transition-state theory on optB88-vdW//r2SCAN+rVV10 gives the reaction MoO2Cl2 → MoO2Cl* + Cl* at a full inhibitor layer of 3-hexyne (bound by hexyne + H* → C6H11*; 2.5 per nm²), less one molecule per cell, on OH-terminated amorphous HfO<sub>2</sub> (6.7 OH nm⁻²) (10 Pa gas pressure, 1.19 nm² cell) (remark: not checked against measurements; from a constrained structure, not a true saddle; in the adsorbed product the ligand only bridges to the surface; no saddle was found; one patch of a glass that a learned potential made; the product can fall back, so it assumes a further step that takes 1 s; with estimated vibrations) a log10(net TOF / s⁻¹) at 250 °C, without competing reactions of 1.0, a log10(net TOF / s⁻¹) at 400 °C, without competing reactions of -2.3 and a log10(net TOF / s⁻¹) at 550 °C, without competing reactions of -4.3.

transition-state theory on r2SCAN+rVV10 gives the reaction Si3H8 → SiH(SiH3)2* + H* on Si0.5Ge0.5(100)-(2×1), with one Cl on each dimer atom (1.22 nm² cell, gas at 10 Pa) (remark: this method missed its lab check on sticking probabilities; one random arrangement of the alloy; the product can fall back, so it assumes a further step that takes 1 s; with estimated vibrations) a log10(net TOF / s⁻¹) at 150 °C, without competing reactions of -18.0, a log10(net TOF / s⁻¹) at 250 °C, without competing reactions of -16.2, a log10(net TOF / s⁻¹) at 350 °C, without competing reactions of -15.9 and a log10(net TOF / s⁻¹) at 450 °C, without competing reactions of -15.7.

rev-vdW-DF2//r2SCAN+rVV10 predicts that the reaction MoO2Cl2 → MoOCl2* + O* at a full inhibitor layer of 1-octanethiol (bound by OctSH → C8H17S* + ½ H2; 5.9 per nm²), less one molecule per cell, on clean Mo(110) surface (1.54 nm² of surface per supercell) (remark: not checked against measurements; its electronic state is in doubt; the inhibitors move aside, over an unknown barrier; the reference layer relaxed to a lower form; the top may be a constrained point on the way into the layer) has an apparent activation energy relative to the separated reactants of 0.07 eV and a change in transition-state energy on inhibition, inhibited minus uninhibited, most favourable site on each surface of 4.72 eV.

optB88-vdW//r2SCAN+rVV10 gives the reaction MoO2(acac)2 → MoO2(acac)* + acac* (MoO2(acac)2 = bis(acetylacetonato)dioxomolybdenum) on hydroxylated monoclinic ZrO<sub>2</sub> (-111) surface with a bridging OH density of 4.5 nm⁻² (1.33 nm² of surface per supercell) (remark: not checked against measurements; other bonds change too) a reaction energy from the separated reactants to the adsorbed products, with the surface annealed of -3.00 eV.

transition-state theory on optB88-vdW//r2SCAN+rVV10 gives the reaction O-H* + Ru(EtCp)2 → O-Ru(EtCp)* + EtCpH (Ru(EtCp)2 = bis(ethylcyclopentadienyl)ruthenium) at a full inhibitor layer of aniline (bound by aniline + OH* → C6H6N* + H2O; 4.3 per nm²), less one molecule per cell, on amorphous InGaZnO4 with 6.9 OH per nm² (1.16 nm² cell, gas at 10 Pa) (remark: not checked against measurements; a spectator ligand has slipped on or left its metal; an upper limit; crowded by its periodic images; from a constrained structure, not a true saddle; one patch of a glass that a learned potential made; the slab has a lower form; with estimated vibrations) an Arrhenius activation energy of the surface reaction starting from the adsorbed state at 250 °C of 3.24 eV and a log10 of the forward rate constant from the adsorbed state (s⁻¹) at 250 °C of -18.5.

rev-vdW-DF2//r2SCAN+rVV10 predicts that the reaction [C4H7O]* + MoO2Cl2 → Cl* + [C4H7O]MoO2Cl* at a full inhibitor layer of butanal (bound by butanal → C4H7O* + ½ H2; 5.4 per nm²), less one molecule per cell, on clean Pt(111) surface (1.67 nm² of surface per supercell) (remark: not checked against measurements; the reference layer relaxed to a lower form; the top may be a constrained point on the way into the layer) has an apparent activation energy relative to the separated reactants of 0.18 eV.

r2SCAN+rVV10 predicts that the reaction O-H* + Ru(cymene)(chd) → O-Ru(cymene)(chd·H)* (Ru(cymene)(chd) = (1,3-cyclohexadiene)(p-cymene)ruthenium) on amorphous MoO<sub>3</sub> with 4.1 × 10¹⁴ OH/cm² (model of Mo native oxide) (1.46 nm² of surface per supercell) (remark: this method missed its lab check on barriers; a lower path may exist; from a constrained structure, not a true saddle; one patch of a glass that a learned potential made) has an activation energy E<sub>a</sub> referenced to the adsorbed state of 1.39 eV and an apparent activation energy relative to the separated reactants of -0.58 eV.

transition-state theory on optB88-vdW//r2SCAN+rVV10 gives the reaction Ru(EtCp)2 → C14H17Ru* + H* (by C-H scission, with the H going to the surface's O; Ru(EtCp)2 = bis(ethylcyclopentadienyl)ruthenium) at a full inhibitor layer of aniline (bound by aniline → C6H6N* + ½ H2; 4.0 per nm²) on (0001)-oriented Ru with a (2×2) superstructure of hcp-bound O (one O per four surface Ru atoms) (10 Pa gas pressure, 1.76 nm² cell) (remark: not checked against measurements; the inhibitors move aside, over an unknown barrier; with estimated vibrations) a log10 of the forward rate constant from the adsorbed state (s⁻¹) at 250 °C of -8.8.

r2SCAN+rVV10 predicts that the reaction O-H* + Mo(NtBu)2(NMe2)2 → O-Mo(NtBu)(NHtBu)(NMe2)2* (Mo(NtBu)2(NMe2)2 = bis(tert-butylimido)bis(dimethylamido)molybdenum) on wz-CoO(0001) with 5.7 bridging OH nm⁻², as a model of the native oxide on cobalt (1.40 nm² of surface per supercell) (remark: not checked against measurements) has a ΔE<sub>r</sub> for forming the adsorbed products from the non-interacting reactants of -2.22 eV.

transition-state theory on r2SCAN+rVV10 gives the reaction MoCl5 → MoCl4* + Cl* at a full inhibitor layer of (3-aminopropyl)triethoxysilane (bound by APTES → SiC7H18NO2* + C2H5O*; 1.3 per nm²), less one molecule per cell, on bare W(110) (1.48 nm² cell, gas at 10 Pa) (remark: not checked against measurements; with estimated vibrations) a log10 of the forward prefactor in s⁻¹ at 400 °C, with the adsorbed state as the initial state of 13.2 and a log10 of the forward rate constant from the adsorbed state (s⁻¹) at 400 °C of 12.3.

r2SCAN+rVV10 predicts that the reaction [C4H9O3P]H* + HfCl4 → [C4H9O3P]HfCl3* + HCl at a full inhibitor layer of butylphosphonic acid (bound by BuPO3H2 + OH* → PC4H10O3* + H2O; 1.4 per nm²), less one molecule per cell, on a-WO<sub>3</sub> with 4.1 OH/nm² (W native oxide model) (1.46 nm² of surface per supercell) (remark: one patch of a glass that a learned potential made) has a reacting H-Cl distance at the transition state of 1.45 Å, a reacting Hf-O distance at the transition state of 2.21 Å, a reacting O-H distance at the transition state of 1.34 Å and a reacting Hf-Cl distance at the transition state of 2.69 Å.

r2SCAN+rVV10 predicts that the reaction O-H* + ZnEt2 → O-ZnEt* + C2H6 (ZnEt2 = diethylzinc) at a full inhibitor layer of aniline (bound by aniline + OH* → C6H6N* + H2O; 4.5 per nm²), less one molecule per cell, on amorphous Al2O3 with 7.2 OH per nm² (1.11 nm² cell) (remark: one patch of a glass that a learned potential made; the slab has a lower form) has an atoms-in-molecules (AIM) charge of the reacting H atom at the transition state of 0.41 e, an atoms-in-molecules (AIM) charge of the reacting Zn atom at the transition state of 0.97 e and an atoms-in-molecules (AIM) charge of the reacting C atom at the transition state of -0.39 e.

transition-state theory on r2SCAN+rVV10 predicts that MoO2Cl2 adsorbed on a full inhibitor layer of acetic acid (bound by AcOH → C2H3O2* + ½ H2; 6.7 per nm²), less one molecule per cell, on bare Cu(111) (1.48 nm² cell) (remark: not checked against measurements; a small barrier may precede the bound state; the inhibitors move aside, over an unknown barrier; with estimated vibrations) has an Arrhenius E<sub>a</sub> for molecular desorption at 400 °C of 1.72 eV, a log10 of the desorption prefactor of the molecularly adsorbed species in s⁻¹ at 400 °C of 17.4, a log10 k<sub>des</sub> (k<sub>des</sub> in s⁻¹) for desorption of the intact molecule at 250 °C of 0.9, a log10 k<sub>des</sub> (k<sub>des</sub> in s⁻¹) for desorption of the intact molecule at 400 °C of 4.6 and a log10 k<sub>des</sub> (k<sub>des</sub> in s⁻¹) for desorption of the intact molecule at 550 °C of 6.9.

transition-state theory on r2SCAN+rVV10 predicts that the reaction Cl* + HfCp(NMe2)3 → NMe2* + Hf(C5H5)Cl(NMe2)2 (HfCp(NMe2)3 = (cyclopentadienyl)tris(dimethylamido)hafnium) on (101) surface of α-cristobalite SiO<sub>2</sub> with an areal chlorine density of 4.9 nm⁻² (10 Pa gas pressure, 1.63 nm² cell) (remark: this method missed its lab check on sticking probabilities; a lower path may exist) has a log10(net TOF / s⁻¹) at 150 °C, without competing reactions of -8.2, a log10(net TOF / s⁻¹) at 250 °C, without competing reactions of -7.4, a log10(net TOF / s⁻¹) at 350 °C, without competing reactions of -6.8 and a log10(net TOF / s⁻¹) at 450 °C, without competing reactions of -6.4.

r2SCAN+rVV10 predicts that the reaction [C6H5O]* + MoCl5 → Cl* + [C6H5O]MoCl4 at a full inhibitor layer of phenol (bound by phenol → C6H5O* + H*; 1.7 per nm²), less one molecule per cell, on NH<sub>2</sub>/NH-terminated amorphous Si<sub>3</sub>N<sub>4</sub> (4.3 NH<sub>2</sub>/nm², 4.3 NH/nm²) (1.16 nm² of surface per supercell) (remark: not checked against measurements; its edge-sharing tetrahedra may be unusually reactive; one patch of a glass that a learned potential made; the slab has a lower form) has a ΔE<sub>r</sub> for forming the adsorbed products from the non-interacting reactants of -0.94 eV and a reaction energy to the fully separated products, referenced to the separated reactants of -0.04 eV.

r2SCAN+rVV10 predicts that the reaction MoCl5 → MoCl5* (in which the surface's Si-Si bond parts) on (2×1)-reconstructed Si(100) with each dimer capped by one NH<sub>2</sub> and one H (NH<sub>2</sub> groups all on the same side of the row) (1.18 nm² of surface per supercell) (remark: this method missed its lab check on barriers) has an apparent activation energy relative to the separated reactants of -0.58 eV.